First-principles data

crystal	space group	case	functional	thermopower at 900 K for a doping level of 1e+18 cm⁻³ [uV/K]	thermopower at 900 K for a doping level of 1e+19 cm⁻³ [uV/K]	thermopower at 900 K for a doping level of 1e+20 cm⁻³ [uV/K]	thermopower at 900 K for a doping level of 1e+21 cm⁻³ [uV/K]
Ba$_2$SrCaSb$_2$O	Immm, No. 71	p-type transport	HSE06 + spin-orbit coupling	444	326	145	61